Computed values

Formula  System  Method  Net moment [μB per atom]  experimental value
L21 Co<sub>2</sub>FeSi  applied [001]–[110] shear of +3.6%  PBEsol  1.30  unstrained Co2FeSi (Fm-3m): saturation moment per atom = 1.49 μB (at 4.2 or 5 K)